the reaction Ir(hfac)(CO)2(g) + 5 HCOOH(g) → Ir(s) + 2 CO2(g) + 10 CO(g) + 5/2 H2(g) + 6 HF(g), hfac: hexafluoroacetylacetonate by CCSD(T) with measured sublimation enthalpies -> reaction enthalpy at 298 K 2.43 eV